Q: What does r²SCAN+D3(BJ) give for a sheet of HfBiTe (R-3m) (1 layer)?
A: The formation energy from the elements is -0.37 eV per atom.

Q: What does HSE06 give for Ca$_3$RuFe$_2$O$_9$ (calcium ruthenium iron oxide) (P$\bar{3}$m1, trigonal) (remark: doubtful: it includes the strain energy of another functional's geometry)?
A: The formation energy from the elements is -1.97 eV per atom.

Task: estimate the MACE-MPA-0 (machine-learned potential) result for YLuTa2O8 (I-4).
Answer: formation energy from the elements -3.43 eV per atom

Task: estimate the MACE-MPA-0 (machine-learned potential) result for the Pd-Fe-Ni compound PdFe$_4$Ni$_2$ (P$\bar{1}$, triclinic).
Answer: formation energy from the elements 0.03 eV per atom

Q: What does PBEsol give for the Pd-Au-Zn compound PdAu$_2$Zn$_6$ (C2/m, monoclinic)?
A: The formation energy from the elements is -0.28 eV per atom.

Q: What does rVV10 give for ScSbS$_3$ (P2$_1$/m, monoclinic)?
A: The formation energy from the elements is -1.21 eV per atom.

Q: What does r²SCAN+rVV10 give for the Fe-Co-Ni compound Fe$_2$Co$_2$Ni (I4mm, tetragonal) (remark: doubtful: it includes the strain energy of another functional's geometry)?
A: The formation energy from the elements is -0.01 eV per atom.

Task: estimate the r²SCAN+rVV10 result for InGaSTe (P-3m1) (remark: doubtful: it includes the strain energy of another functional's geometry).
Answer: formation energy from the elements -0.46 eV per atom